Computed values

[RPBE] N diffusing along the (11-24)[1-100] STGB of hcp Ru (remark: the same calculation in r2SCAN missed its lab check): barrier to interstitial diffusion of N along [1-100] = 1.49 eV, barrier to interstitial diffusion of N along [22-4-3] = 1.18 eV